KZnSb in P63/mmc (temperature: 300, grain: 50) was studied in r2SCAN, where its lattice thermal conductivity in its best direction at 300 K by the Boltzmann equation in r2SCAN equals 3.84 W/(m K), its mean lattice thermal conductivity with one isotope of each element at 300 K by the Boltzmann equation in r2SCAN equals 2.91 W/(m K), its share of the heat-carrying phonons' scattering that is by four-phonon collisions at 300 K by the Boltzmann equation in r2SCAN equals 17 %, its free path beyond which half of the heat is carried at 300 K by the Boltzmann equation in r2SCAN equals 22.2 nm and its share of the lattice thermal conductivity in r2SCAN at 300 K that is left in grains of 50 nm equals 60 %.
Y2BeN2S in R-3m, rhombohedral (temperature: 300) was studied in r2SCAN, where its lattice thermal conductivity in its best direction at 300 K by the Boltzmann equation in r2SCAN equals 25.65 W/(m K), its mean lattice thermal conductivity with one isotope of each element at 300 K by the Boltzmann equation in r2SCAN equals 24.49 W/(m K), its share of the heat-carrying phonons' scattering that is by four-phonon collisions at 300 K by the Boltzmann equation in r2SCAN equals 5 % and its free path beyond which half of the heat is carried at 300 K by the Boltzmann equation in r2SCAN equals 67.1 nm.
La2Y2OsBr4 in C2/c, monoclinic (temperature: 300) was studied in r2SCAN, where its lattice thermal conductivity in its best direction at 300 K by the Boltzmann equation in r2SCAN equals 1.33 W/(m K), its lattice thermal conductivity in its worst direction at 300 K by the Boltzmann equation in r2SCAN equals 0.56 W/(m K), its ratio of the best direction's lattice thermal conductivity to the worst's at 300 K by the Boltzmann equation in r2SCAN equals 2.37, its mean lattice thermal conductivity with one isotope of each element at 300 K by the Boltzmann equation in r2SCAN equals 0.84 W/(m K), its mean width of the phonons, as a share of their frequency, in r2SCAN at 300 K equals 2.6 % and its share of the lattice thermal conductivity that is tunnelling between modes in r2SCAN at 300 K equals 16 %.
Li2ZrF6 in C2/c, monoclinic (temperature: 300) was studied in r2SCAN, where its lattice thermal conductivity in its best direction at 300 K by the Boltzmann equation in r2SCAN equals 2.69 W/(m K), its mean lattice thermal conductivity with one isotope of each element at 300 K by the Boltzmann equation in r2SCAN equals 2.21 W/(m K), its share of the heat-carrying phonons' scattering that is by four-phonon collisions at 300 K by the Boltzmann equation in r2SCAN equals 12 % and its free path beyond which half of the heat is carried at 300 K by the Boltzmann equation in r2SCAN equals 7.1 nm.
LiTm2PS2 in R3m, rhombohedral (temperature: 300) was studied in r2SCAN, where its lattice thermal conductivity in its best direction at 300 K by the Boltzmann equation in r2SCAN equals 7.46 W/(m K), its mean lattice thermal conductivity with one isotope of each element at 300 K by the Boltzmann equation in r2SCAN equals 5.61 W/(m K), its share of the heat-carrying phonons' scattering that is by four-phonon collisions at 300 K by the Boltzmann equation in r2SCAN equals 10 % and its free path beyond which half of the heat is carried at 300 K by the Boltzmann equation in r2SCAN equals 34.8 nm.
CaBeB2O5 in P2_1/c, monoclinic (temperature: 300) was studied in r2SCAN, where its lattice thermal conductivity in its best direction at 300 K by the Boltzmann equation in r2SCAN equals 5.20 W/(m K), its mean lattice thermal conductivity with one isotope of each element at 300 K by the Boltzmann equation in r2SCAN equals 3.81 W/(m K), its share of the heat-carrying phonons' scattering that is by four-phonon collisions at 300 K by the Boltzmann equation in r2SCAN equals 13 % and its free path beyond which half of the heat is carried at 300 K by the Boltzmann equation in r2SCAN equals 4.9 nm.
Within r2SCAN, AlTaO4 in I4_1md, tetragonal (temperature: 300) is found to have a lattice thermal conductivity in its best direction at 300 K by the Boltzmann equation in r2SCAN of 11.18 W/(m K), a mean lattice thermal conductivity with one isotope of each element at 300 K by the Boltzmann equation in r2SCAN of 10.89 W/(m K), a share of the heat-carrying phonons' scattering that is by four-phonon collisions at 300 K by the Boltzmann equation in r2SCAN of 5 % and a free path beyond which half of the heat is carried at 300 K by the Boltzmann equation in r2SCAN of 39.7 nm.
NaLuS2 in R-3m, rhombohedral (temperature: 300) was studied in r2SCAN, where its lattice thermal conductivity in its best direction at 300 K by the Boltzmann equation in r2SCAN equals 5.67 W/(m K), its mean lattice thermal conductivity with one isotope of each element at 300 K by the Boltzmann equation in r2SCAN equals 4.59 W/(m K), its share of the heat-carrying phonons' scattering that is by four-phonon collisions at 300 K by the Boltzmann equation in r2SCAN equals 9 % and its free path beyond which half of the heat is carried at 300 K by the Boltzmann equation in r2SCAN equals 19.6 nm.
SrIr2As2 in P3_221, trigonal (temperature: 300, grain: 50) was studied in r2SCAN, where its lattice thermal conductivity in its best direction at 300 K by the Boltzmann equation in r2SCAN equals 4.00 W/(m K), its mean lattice thermal conductivity with one isotope of each element at 300 K by the Boltzmann equation in r2SCAN equals 2.79 W/(m K), its share of the heat-carrying phonons' scattering that is by four-phonon collisions at 300 K by the Boltzmann equation in r2SCAN equals 4 %, its free path beyond which half of the heat is carried at 300 K by the Boltzmann equation in r2SCAN equals 50.6 nm, its lattice thermal conductivity along a at 300 K by the Boltzmann equation in r2SCAN equals 2.18 W/(m K) and its lattice thermal conductivity along b at 300 K by the Boltzmann equation in r2SCAN equals 2.18 W/(m K).
Within r2SCAN, Sm3Ga5TiO14 in P3, trigonal (temperature: 300) is found to have a lattice thermal conductivity in its best direction at 300 K by the Boltzmann equation in r2SCAN of 2.28 W/(m K), a mean lattice thermal conductivity with one isotope of each element at 300 K by the Boltzmann equation in r2SCAN of 1.67 W/(m K), a share of the heat-carrying phonons' scattering that is by four-phonon collisions at 300 K by the Boltzmann equation in r2SCAN of 16 %, a free path beyond which half of the heat is carried at 300 K by the Boltzmann equation in r2SCAN of 10.4 nm, a lattice thermal conductivity along a at 300 K by the Boltzmann equation in r2SCAN of 1.36 W/(m K) and a lattice thermal conductivity along b at 300 K by the Boltzmann equation in r2SCAN of 1.36 W/(m K).
AgSbO3 in R-3c, rhombohedral (temperature: 300) was studied in r2SCAN, where its lattice thermal conductivity in its best direction at 300 K by the Boltzmann equation in r2SCAN equals 7.38 W/(m K), its lattice thermal conductivity in its worst direction at 300 K by the Boltzmann equation in r2SCAN equals 7.05 W/(m K), its ratio of the best direction's lattice thermal conductivity to the worst's at 300 K by the Boltzmann equation in r2SCAN equals 1.05, its mean lattice thermal conductivity with one isotope of each element at 300 K by the Boltzmann equation in r2SCAN equals 7.19 W/(m K), its mean width of the phonons, as a share of their frequency, in r2SCAN at 300 K equals 2.2 % and its share of the lattice thermal conductivity that is tunnelling between modes at 300 K by the Boltzmann equation in r2SCAN equals 6 %.
scheelite-type KTcO4 (temperature: 300) was studied in r2SCAN, where its lattice thermal conductivity in its best direction at 300 K by the Boltzmann equation in r2SCAN equals 0.92 W/(m K), its mean lattice thermal conductivity with one isotope of each element at 300 K by the Boltzmann equation in r2SCAN equals 0.92 W/(m K), its share of the heat-carrying phonons' scattering that is by four-phonon collisions at 300 K by the Boltzmann equation in r2SCAN equals 26 % and its free path beyond which half of the heat is carried at 300 K by the Boltzmann equation in r2SCAN equals 7.2 nm.
RhPS in P213 (temperature: 300) was studied in r2SCAN, where its lattice thermal conductivity in its best direction at 300 K by the Boltzmann equation in r2SCAN equals 42.48 W/(m K), its lattice thermal conductivity in its worst direction at 300 K by the Boltzmann equation in r2SCAN equals 42.48 W/(m K), its ratio of the best direction's lattice thermal conductivity to the worst's at 300 K by the Boltzmann equation in r2SCAN equals 1.00, its mean lattice thermal conductivity with one isotope of each element at 300 K by the Boltzmann equation in r2SCAN equals 43.22 W/(m K), its mean width of the phonons, as a share of their frequency, at 300 K by the Boltzmann equation in r2SCAN equals 0.2 % and its share of the lattice thermal conductivity that is tunnelling between modes at 300 K by the Boltzmann equation in r2SCAN equals 0.0 %.
Within r2SCAN, Be2PtSe3 in P-4m2, tetragonal (temperature: 300) is found to have a lattice thermal conductivity in its best direction at 300 K by the Boltzmann equation in r2SCAN of 39.09 W/(m K), a lattice thermal conductivity in r2SCAN at 300 K in the worst direction of 9.75 W/(m K), a ratio of the lattice thermal conductivity in r2SCAN at 300 K in the best direction to that in the worst of 4.0, a mean lattice thermal conductivity with one isotope of each element at 300 K by the Boltzmann equation in r2SCAN of 35.18 W/(m K), a mean width of the phonons, as a share of their frequency, in r2SCAN at 300 K of 0.3 % and a share of the lattice thermal conductivity that is tunnelling between modes at 300 K by the Boltzmann equation in r2SCAN of 0.0 %.
Within r2SCAN, NaSrLaBr6 in P3, trigonal (temperature: 300) is found to have a lattice thermal conductivity in its best direction at 300 K by the Boltzmann equation in r2SCAN of 1.07 W/(m K), a mean lattice thermal conductivity with one isotope of each element at 300 K by the Boltzmann equation in r2SCAN of 0.84 W/(m K), a share of the heat-carrying phonons' scattering that is by four-phonon collisions at 300 K by the Boltzmann equation in r2SCAN of 10 % and a free path beyond which half of the heat is carried at 300 K by the Boltzmann equation in r2SCAN of 5.9 nm.
Within r2SCAN, YAgO2 in R-3m (temperature: 300, grain: 20) is found to have a lattice thermal conductivity in its best direction at 300 K by the Boltzmann equation in r2SCAN of 20.14 W/(m K), a mean lattice thermal conductivity with one isotope of each element at 300 K by the Boltzmann equation in r2SCAN of 15.79 W/(m K), a share of the heat-carrying phonons' scattering that is by four-phonon collisions at 300 K by the Boltzmann equation in r2SCAN of 25 % and a free path beyond which half of the heat is carried at 300 K by the Boltzmann equation in r2SCAN of 50.2 nm.
Within r2SCAN, TlSr2NbO6 in P2_1/c, monoclinic (temperature: 300) is found to have a lattice thermal conductivity in its best direction at 300 K by the Boltzmann equation in r2SCAN of 2.89 W/(m K), a mean lattice thermal conductivity with one isotope of each element at 300 K by the Boltzmann equation in r2SCAN of 2.68 W/(m K), a mean width of the phonons, as a share of their frequency, in r2SCAN at 300 K of 4.2 %, a share of the lattice thermal conductivity that is tunnelling between modes in r2SCAN at 300 K of 19 %, a share of the heat-carrying phonons' scattering that is by four-phonon collisions at 300 K by the Boltzmann equation in r2SCAN of 11 % and a free path beyond which half of the heat is carried at 300 K by the Boltzmann equation in r2SCAN of 23.1 nm.
LiSi6As3 in Cmc2_1, orthorhombic (temperature: 300, grain: 50) was studied in r2SCAN, where its lattice thermal conductivity in its best direction at 300 K by the Boltzmann equation in r2SCAN equals 14.81 W/(m K), its mean lattice thermal conductivity with one isotope of each element at 300 K by the Boltzmann equation in r2SCAN equals 13.19 W/(m K), its share of the heat-carrying phonons' scattering that is by four-phonon collisions at 300 K by the Boltzmann equation in r2SCAN equals 11 %, its free path beyond which half of the heat is carried at 300 K by the Boltzmann equation in r2SCAN equals 222.8 nm, its lattice thermal conductivity along a at 300 K by the Boltzmann equation in r2SCAN equals 11.19 W/(m K) and its lattice thermal conductivity along b at 300 K by the Boltzmann equation in r2SCAN equals 13.12 W/(m K).
Within r2SCAN, Na2InReO6 in P2_1/c, monoclinic (temperature: 300) is found to have a lattice thermal conductivity in its best direction at 300 K by the Boltzmann equation in r2SCAN of 3.42 W/(m K), a mean lattice thermal conductivity with one isotope of each element at 300 K by the Boltzmann equation in r2SCAN of 3.27 W/(m K), a share of the heat-carrying phonons' scattering that is by four-phonon collisions at 300 K by the Boltzmann equation in r2SCAN of 11 % and a free path beyond which half of the heat is carried at 300 K by the Boltzmann equation in r2SCAN of 10.8 nm.
NaHoTiO4 in P-42_1m, tetragonal (temperature: 300) was studied in r2SCAN, where its lattice thermal conductivity in its best direction at 300 K by the Boltzmann equation in r2SCAN equals 3.06 W/(m K), its mean lattice thermal conductivity with one isotope of each element at 300 K by the Boltzmann equation in r2SCAN equals 2.45 W/(m K), its share of the heat-carrying phonons' scattering that is by four-phonon collisions at 300 K by the Boltzmann equation in r2SCAN equals 13 %, its free path beyond which half of the heat is carried at 300 K by the Boltzmann equation in r2SCAN equals 17.9 nm, its lattice thermal conductivity along a at 300 K by the Boltzmann equation in r2SCAN equals 3.06 W/(m K) and its lattice thermal conductivity along b at 300 K by the Boltzmann equation in r2SCAN equals 3.06 W/(m K).
Within r2SCAN, Sm2OSeF2 in P6_3/m, hexagonal is found to have a lattice thermal conductivity in its best direction at 300 K by the Boltzmann equation in r2SCAN of 6.39 W/(m K), a free path beyond which half of the heat is carried at 300 K by the Boltzmann equation in r2SCAN of 26.2 nm, a mean lattice thermal conductivity with one isotope of each element at 300 K by the Boltzmann equation in r2SCAN of 3.61 W/(m K) and a share of the heat-carrying phonons' scattering that is by four-phonon collisions at 300 K by the Boltzmann equation in r2SCAN of 4 %.
KNaTa2S4 in P-3m1, trigonal (temperature: 300) was studied in r2SCAN, where its lattice thermal conductivity in its best direction at 300 K by the Boltzmann equation in r2SCAN equals 23.37 W/(m K), its lattice thermal conductivity in r2SCAN at 300 K in the worst direction equals 3.55 W/(m K), its ratio of the lattice thermal conductivity in r2SCAN at 300 K in the best direction to that in the worst equals 6.6, its mean lattice thermal conductivity with one isotope of each element at 300 K by the Boltzmann equation in r2SCAN equals 16.97 W/(m K), its mean width of the phonons, as a share of their frequency, in r2SCAN at 300 K equals 0.7 % and its share of the lattice thermal conductivity that is tunnelling between modes at 300 K by the Boltzmann equation in r2SCAN equals 0.0 %.
Within r2SCAN, RbNb(PO4)2 in C2/c, monoclinic (temperature: 300) is found to have a lattice thermal conductivity in its best direction at 300 K by the Boltzmann equation in r2SCAN of 1.38 W/(m K), a mean lattice thermal conductivity with one isotope of each element at 300 K by the Boltzmann equation in r2SCAN of 1.00 W/(m K), a share of the heat-carrying phonons' scattering that is by four-phonon collisions at 300 K by the Boltzmann equation in r2SCAN of 29 % and a free path beyond which half of the heat is carried at 300 K by the Boltzmann equation in r2SCAN of 1.3 nm.
Cu2AlBS4 in I-42m, tetragonal (temperature: 300) was studied in r2SCAN, where its lattice thermal conductivity in its best direction at 300 K by the Boltzmann equation in r2SCAN equals 9.64 W/(m K), its mean lattice thermal conductivity with one isotope of each element at 300 K by the Boltzmann equation in r2SCAN equals 9.06 W/(m K), its share of the heat-carrying phonons' scattering that is by four-phonon collisions at 300 K by the Boltzmann equation in r2SCAN equals 10 % and its free path beyond which half of the heat is carried at 300 K by the Boltzmann equation in r2SCAN equals 119.1 nm.
SrB2S4 in I422, tetragonal (temperature: 300) was studied in r2SCAN, where its lattice thermal conductivity in its best direction at 300 K by the Boltzmann equation in r2SCAN equals 22.10 W/(m K), its lattice thermal conductivity in r2SCAN at 300 K in the worst direction equals 3.59 W/(m K), its ratio of the lattice thermal conductivity in r2SCAN at 300 K in the best direction to that in the worst equals 6.2, its mean lattice thermal conductivity with one isotope of each element at 300 K by the Boltzmann equation in r2SCAN equals 10.15 W/(m K), its mean width of the phonons, as a share of their frequency, in r2SCAN at 300 K equals 1.3 % and its share of the lattice thermal conductivity that is tunnelling between modes at 300 K by the Boltzmann equation in r2SCAN equals 3 %.
CaNb2O4 in Pbcm, orthorhombic (temperature: 300) was studied in r2SCAN, where its lattice thermal conductivity in its best direction at 300 K by the Boltzmann equation in r2SCAN equals 22.34 W/(m K), its mean lattice thermal conductivity with one isotope of each element at 300 K by the Boltzmann equation in r2SCAN equals 16.46 W/(m K), its share of the heat-carrying phonons' scattering that is by four-phonon collisions at 300 K by the Boltzmann equation in r2SCAN equals 4 % and its free path beyond which half of the heat is carried at 300 K by the Boltzmann equation in r2SCAN equals 38.0 nm.
chalcopyrite CuGaS2 (temperature: 300) was studied in r2SCAN, where its lattice thermal conductivity in its best direction at 300 K by the Boltzmann equation in r2SCAN equals 12.05 W/(m K), its lattice thermal conductivity in its worst direction at 300 K by the Boltzmann equation in r2SCAN equals 10.57 W/(m K), its ratio of the best direction's lattice thermal conductivity to the worst's at 300 K by the Boltzmann equation in r2SCAN equals 1.14, its mean lattice thermal conductivity with one isotope of each element at 300 K by the Boltzmann equation in r2SCAN equals 11.14 W/(m K), its mean width of the phonons, as a share of their frequency, at 300 K by the Boltzmann equation in r2SCAN equals 2.8 % and its share of the lattice thermal conductivity that is tunnelling between modes at 300 K by the Boltzmann equation in r2SCAN equals 2 %.
KLaSe2 in R-3m, rhombohedral (temperature: 300) was studied in r2SCAN+rVV10, where its lattice thermal conductivity in its best direction at 300 K by the Boltzmann equation in r2SCAN equals 5.72 W/(m K), its mean lattice thermal conductivity with one isotope of each element at 300 K by the Boltzmann equation in r2SCAN equals 4.62 W/(m K), its share of the heat-carrying phonons' scattering that is by four-phonon collisions at 300 K by the Boltzmann equation in r2SCAN equals 13 % and its free path beyond which half of the heat is carried at 300 K by the Boltzmann equation in r2SCAN equals 26.2 nm.
Li3PdO2F in Pmmm, orthorhombic (temperature: 300) was studied in r2SCAN, where its lattice thermal conductivity in its best direction at 300 K by the Boltzmann equation in r2SCAN equals 9.33 W/(m K), its mean lattice thermal conductivity with one isotope of each element at 300 K by the Boltzmann equation in r2SCAN equals 6.55 W/(m K), its share of the heat-carrying phonons' scattering that is by four-phonon collisions at 300 K by the Boltzmann equation in r2SCAN equals 23 % and its free path beyond which half of the heat is carried at 300 K by the Boltzmann equation in r2SCAN equals 16.9 nm.
CaMgSi in Pnma, orthorhombic was studied in r2SCAN, where its lattice thermal conductivity in its best direction at 300 K by the Boltzmann equation in r2SCAN equals 5.89 W/(m K), its free path beyond which half of the heat is carried at 300 K by the Boltzmann equation in r2SCAN equals 23.5 nm, its mean lattice thermal conductivity with one isotope of each element at 300 K by the Boltzmann equation in r2SCAN equals 5.80 W/(m K) and its share of the heat-carrying phonons' scattering that is by four-phonon collisions at 300 K by the Boltzmann equation in r2SCAN equals 7 %.
Nd2VO4(PO4) in Pc, monoclinic (temperature: 300) was studied in r2SCAN, where its lattice thermal conductivity in its best direction at 300 K by the Boltzmann equation in r2SCAN equals 2.65 W/(m K), its mean lattice thermal conductivity with one isotope of each element at 300 K by the Boltzmann equation in r2SCAN equals 2.31 W/(m K), its share of the heat-carrying phonons' scattering that is by four-phonon collisions at 300 K by the Boltzmann equation in r2SCAN equals 8 %, its free path beyond which half of the heat is carried at 300 K by the Boltzmann equation in r2SCAN equals 20.7 nm, its lattice thermal conductivity along a at 300 K by the Boltzmann equation in r2SCAN equals 2.11 W/(m K) and its lattice thermal conductivity along b at 300 K by the Boltzmann equation in r2SCAN equals 2.15 W/(m K).
Within r2SCAN, Mg2Pt3O8 in P6_3mc, hexagonal (temperature: 300) is found to have a lattice thermal conductivity in its best direction at 300 K by the Boltzmann equation in r2SCAN of 22.56 W/(m K), a mean lattice thermal conductivity with one isotope of each element at 300 K by the Boltzmann equation in r2SCAN of 18.00 W/(m K), a share of the heat-carrying phonons' scattering that is by four-phonon collisions at 300 K by the Boltzmann equation in r2SCAN of 3 % and a free path beyond which half of the heat is carried at 300 K by the Boltzmann equation in r2SCAN of 94.5 nm.